MoO3-II (P21/m) by rVV10 (remark: doubtful) → mh* (harmonic average over directions) 1.773 m₀
Zr2SnPtS8 (C2/m) by DFT (LDA) → mh* (harmonic average over directions) 0.477 m₀
Y2TaNbO8 (P1) by DFT-PBE → mh* (harmonic average over directions) 1.895 m₀
CdI2-type NiO2, atomically thin sheet, 4 layers thick by DFT-r2SCAN (remark: doubtful) → mh* (harmonic average over directions) 2.937 m₀
Sb4S3Te3 (Cm) by rev-vdW-DF2 (remark: doubtful: the gap is so narrow that the bands may be inverted) → mh* (harmonic average over directions) 0.151 m₀
Zn6MoWN8 (Pm) by GLLB-SC → mh* (harmonic average over directions) 1.276 m₀
AgMg2GaSe2S2 (Pmn21) by DFT-r2SCAN → mh* (harmonic average over directions) 0.996 m₀, mixing enthalpy with respect to Pmn21 AgMg2GaS4 and Pmn21 AgMg2GaSe4 1.289 meV per atom
Li2ZrMoO6 (R-3) by DFT (LDA) → mh* (harmonic average over directions) 1.875 m₀, VRH shear modulus G 81.80 GPa, E_Hill 206.6 GPa, elastic tensor component C11 250.8 GPa, elastic tensor component C12 61.51 GPa
YAl3P2N2 (Cm) by SCAN → mh* (harmonic average over directions) 0.535 m₀
CsKF2 (P4/mmm) by PBEsol+D3(BJ) (remark: doubtful) → mh* (harmonic average over directions) 1.524 m₀
HfZrGeSiO8 (I-4) by r2SCAN+D3(BJ) → mh* (harmonic average over directions) 1.519 m₀, mixing enthalpy with respect to I-4 Zr2GeSiO8 and I-4 Hf2GeSiO8 0.183 meV per atom
Sr2HfZrO6 (R3m) by DFT-PBE → mh* (harmonic average over directions) 1.348 m₀, frequency of the highest optical mode at Γ in the computed cell 829.2 cm-1
GeCrTe3 (R-3), sheet, 2 layers by r2SCAN+rVV10 → mh* (harmonic average over directions) 0.237 m₀, maximum local spin moment 3.315 Bohr magnetons
CaCdI4 (P2/m), sheet, 1 layer by PBE+D3(BJ) → mh* (harmonic average over directions) 0.785 m₀
InAlO3 (C2/m) by DFT-PBEsol (remark: doubtful) → mh* (harmonic average over directions) 3.193 m₀
Ga2AlPAs2 (I-4m2) by PBE+D3 → mh* (harmonic average over directions) 0.181 m₀
Na4Mg4SbP3 (Cm) by AM05 (remark: doubtful: the gap is so narrow that the bands may be inverted) → mh* (harmonic average over directions) 0.245 m₀
YScN2 (P4/mmm) by r2SCAN+rVV10 → mh* (harmonic average over directions) 0.363 m₀
Cd3HgS4 (Cm) by r2SCAN+D4 → mh* (harmonic average over directions) 0.315 m₀
AlHfZrNbO8 (I-4) by DFT-r2SCAN (remark: doubtful) → mh* (harmonic average over directions) 2.208 m₀
2H-MoTe2, atomically thin sheet, 3 layers thick by rev-vdW-DF2 (remark: doubtful) → mh* (harmonic average over directions) 1.964 m₀
Sr4ZrSn3O12 (P4/m) by DFT-PBEsol (remark: doubtful) → mh* (harmonic average over directions) 2.268 m₀
Ti3F6Br5Cl (C2) by PBE+D3(BJ) → mh* (harmonic average over directions) 1.204 m₀, frequency of the highest optical mode at Γ in the computed cell 578.7 cm-1
Cs3BiAs2F18 (P-3) by DFT (LDA) (remark: doubtful) → mh* (harmonic average over directions) 8.531 m₀
Pb2NiWO6 (Fm-3m) by DFT-PBEsol (remark: doubtful) → mh* (harmonic average over directions) 0.718 m₀
CaMgC2N4 (C2/m) by DFT-PBEsol → mh* (harmonic average over directions) 1.064 m₀, VRH shear modulus G 22.07 GPa, E_Hill 61.04 GPa
Y3In2Ga2AlN8 (C222) by DFT-PBEsol → mh* (harmonic average over directions) 0.772 m₀
ScIn3O6 (Cm) by SCAN (remark: doubtful) → mh* (harmonic average over directions) 1.954 m₀
CdMgZn2Te4 (Pm) by DFT-PBEsol → mh* (harmonic average over directions) 0.269 m₀, VRH shear modulus G 16.48 GPa, E_Hill 43.83 GPa, frequency of the highest optical mode at Γ in the computed cell 260.7 cm-1, mixing enthalpy with respect to Pm CdZn3Te4 and Pm CdMg3Te4 13.99 meV per atom, VRH Poisson's ratio 0.330
Ga8Se5TeS2, sheet by DFT-r2SCAN → mh* (harmonic average over directions) 0.276 m₀, enthalpy of mixing from the two-dimensional end members Ga8Se5S3 and Ga8Se5Te3 of the same structure type 4.788 meV per atom
S (P3121) by DFT (LDA) (remark: doubtful: it relaxed to a cell whose proportions differ from the given one's by over 8%) → mh* (harmonic average over directions) 0.553 m₀
Ga2TeSe (P63mc), sheet, 1 layer by r2SCAN+D3(BJ) → mh* (harmonic average over directions) 0.202 m₀